DFT results

Q: What does WC give for tetragonal Pb2SiO4 (space group No. 139) (remark: without LO-TO splitting)?
A: The maximum zone-center phonon frequency (no LO-TO splitting) is 650 cm⁻¹.

Task: estimate the r²SCANh result for tetragonal ordered AlAs0.4Sb0.6 (space group No. 119) ((001)-plane biaxial strain: +2%).
Answer: calculated band gap 1.46 eV

Q: What does N12 give for trigonal BaInP (space group No. 156) (remark: doubtful)?
A: The me* is 1.44 m_0.

Task: estimate the r2SCAN result for rhombohedral In3GaAl3Sb7 (space group No. 160) (remark: doubtful: the gap is so narrow that the bands may be inverted).
Answer: me* 0.05 m_0

Task: estimate the PET-OMat-S+D3(BJ) (machine-learned potential) result for monoclinic ordered Sb2Te1.25S1.75 (space group No. 6).
Answer: cell volume per atom 27.5 A^3/atom

Task: estimate the r2SCAN result for monoclinic BaSrCaB2O6 (space group No. 8).
Answer: static k value 12.0

Task: estimate the r2SCAN result for LiHfIrGe (space group F-43m).
Answer: static k value 25.9

Task: estimate the PBEsol result for MgHgZn2S4 (space group P-4m2) (remark: doubtful).
Answer: static k value 11.0